Computed values

[r2SCAN+rVV10] amorphous InGaZnO4 with 6.9 OH per nm², band of the scissor of SiH2 bonded to N and O (mixed with the C-C stretch of CH3 bonded to C; one mode per cell) at the reacting site before the step O-SiH2(NEt2)* + H2O → O-SiH2(OH)* + HNEt2 (earlier: SiH2(NEt2)2 binds at O-H and loses NEt2 as HNEt2), 1.2 nm² cell (remark: such values missed their lab check in r2SCAN+rVV10; one small patch, and a learned potential made the glass): harmonic wavenumber = 924 cm-1
[r²SCAN] orthorhombic NiSi (#62), (110) cleavage, MnP-type structure, axes b < a < c, a corrugated cut whose sides interlock by 0.40 Å, with Si outermost on both sides (remark: this cut was chosen for its relaxed work, and a flat one may break fewer bonds): traction (at a rigid opening of 1.4 Å) = 17.8 GPa, traction (at a rigid opening of 1.9 Å) = 9.88 GPa, traction (at a rigid opening of 2.6 Å) = 4.21 GPa, traction (at a rigid opening of 3.6 Å) = 1.32 GPa
[HISS] a regular Si-O bond near the interface of SiO2 on Si(001), 0.7 Å into the amorphous SiO2 from interface 1, total charge 0, reaction: among the atoms of Si-O + HCl, a step that breaks Cl-H and forms Si-Cl and O-H (remark: one path at one site in one model; not checked against measurements): energy of the initial state relative to the neutral site alone and HCl in the gas = -0.02 eV, energy of the final state relative to the neutral site alone and HCl in the gas = 1.54 eV
[rev-vdW-DF2] pristine Ir(111) slab, band of the Zn-C stretch of CH2 bonded to C and Zn (one mode per cell) at the reacting site after the step ZnEt2 → ZnEt* + Et*, 1.0 nm² cell (remark: such values missed their lab check in r2SCAN+rVV10; the product may have lower forms): harmonic wavenumber = 501 cm-1
[r2SCAN-D4/SMD//B3LYP-D4] Ge-H cleavage, GeH2(SiH3)-H cluster for SiGe, HF with H3O⁺, aqueous, 3 further explicit waters, etchant at 1 mol/L, its parts already together, direct path with no adduct (remark: this method missed its lab check): Gibbs energy of the reactant complex relative to the separated reactants (25 °C) = 32.0 kJ/mol, Gibbs energy of the transition state relative to the separated reactants (Ge-F forms, Ge-H breaks and 3 H transfers, 25 °C) = 122.2 kJ/mol, Gibbs energy of the product complex relative to the separated reactants (25 °C) = 21.1 kJ/mol
[r2SCAN+rVV10] bare InP(110) surface, Mo atom (bonded to 2 O and 2 Cl, and to P of the surface) of intact adsorbed MoO2Cl2, coverage 0.68 per nm²: shortest bond length Mo-O = 1.72 Å, longest bond length Mo-O = 1.74 Å, shortest bond length Mo-Cl = 2.28 Å, longest bond length Mo-Cl = 2.42 Å, bond length Mo-P (to the surface) = 2.56 Å, height above the adsorbate-free surface's top heavy atom = 1.5 Å
[ωB97M-V/SMD//B3LYP-D4] aqueous cleavage of the Si-O bond of Si(OH)-O at a corner of the cube Si8O12, whose other corners bear H (a cluster model of SiO2) by HF2⁻, 3 further explicit waters, etchant at 1 mol/L, associative path (remark: this method missed its lab check): electronic energy of the reactant complex relative to the separated reactants = -42.9 kJ/mol, electronic energy of the first transition state relative to the separated reactants (Si-F forms) = -17.3 kJ/mol, electronic energy of the intermediate relative to the separated reactants (adduct) = -37.0 kJ/mol, electronic energy of the second transition state relative to the separated reactants (Si-O breaks and H transfer) = -17.1 kJ/mol, electronic energy of the product complex relative to the separated reactants = -52.2 kJ/mol
[r2SCAN+rVV10 on rev-vdW-DF2 geometries] pristine (110) facet of W, ordered monolayer of the carboxylic acid C12H22O2 (R-COOH → RCOO* + ½ H2, R = undec-10-enyl), 4.72 molecules per nm², 1 per cell (remark: this kind of calculation missed its lab check; such changes were mostly too negative; a carboxylate has bent over, and binds through its carbon too): change in work function on coating = -0.92 eV
[PBEsol] amorphous Al2O3 with 7.2 F atoms/nm², band of the antisymmetric Al-F stretch of F bonded to two Al (one mode per cell), 1.1 nm² cell (remark: not checked against measurements; one small patch, and a learned potential made the glass; less sure, as it couples to atoms that were held; rough, from few k-points): infrared intensity (per cell, summed over both in-plane directions) = 220 km/mol
[r2SCAN on HSE06 geometries] hafnon (HfSiO4), Ge at the Hf position, charge +1, spin 1/2, about C1 symmetry, nucleus: Si with 4 O at 1.57 to 1.67 Å, 1.67 Å from the atom with the most spin: net spin on the atom (in its Voronoi cell) = -0.015 electrons
[optB86b-vdW on r2SCAN geometries] tetragonal Al3Ru2 (#139), Sb at the Ru position (remark: not checked against measurements): solution energy (against bulk Sb and bulk Ru) = 3.15 eV
[TASK on r2SCAN geometries] MgZnO2 (Pmc21) with H on 1.56% of the O sites (6.6×10²⁰ cm⁻³), ordered alloy, periodic array of neutral dopants, site beside 2 Mg and 2 Zn, at the undoped r2SCAN lattice, site symmetry m, no spin-orbit coupling (remark: the same calculation in HSE06 missed its lab check; another form is close in energy, and other methods may prefer it): rise of the absorption edge (undoped host with as many electrons in rigid bands) = 0.695 eV, optical effective mass (undoped host with as many electrons in rigid bands) = 0.459 m_e, unscreened plasma energy (undoped host with as many electrons in rigid bands) = 1.41 eV
[LAK on r2SCAN geometries] a-Ga-Zn-O (cation ratio Ga:Zn = 5:1), O atom (bonded to 3 Ga; 2.81 Å from the defect) at interstitial H (charge -1; as H on metal; nearest metals Ga at 1.6 Å, Ga at 2.3 Å, Ga at 2.8 Å, Ga at 2.9 Å and Zn at 3.0 Å) (remark: such values missed their lab check; a learned potential made the glass; usually not the lowest form at this charge): quadrupole coupling C_Q of ¹⁷O = 5.43 MHz
[DD-PBE0 on HSE06 geometries] GaAs, Ir at the Ga position, charge +1, spin 1/2, about C3v symmetry, nucleus: Ga with 4 As at 2.45 to 2.46 Å, 8.07 Å from the atom with the most spin, mean of 3 alike (remark: sensitive to the k-mesh; rough, as it's sensitive to the k-mesh; the isotropic part lacks core polarization): isotropic ⁶⁹Ga hyperfine coupling a = 29.2 MHz, axial ⁶⁹Ga hyperfine coupling b (A∥ = a + 2b) = 1.00 MHz
[LDA] lithium and aluminum co-doped ZnO, rocksalt phase, at 25% and 25% of the cation sites, respectively, stress-free, one quasi-random Zn24Li12Al12O48 cell (remark: the same calculation in r2SCAN+rVV10 missed its lab check): energy relative to the wurtzite phase = -29.1 meV per formula unit
[RPBE on r2SCAN geometries] cubic TiRu (#221), Na at the Ru position, rich limits set by the pure elements or spontaneous vacancies, ignoring other compounds (remark: not checked against measurements): solution energy (Ru-rich, Na from bulk Na) = 4.05 eV, solution energy (Ti-rich, Na from bulk Na) = 2.57 eV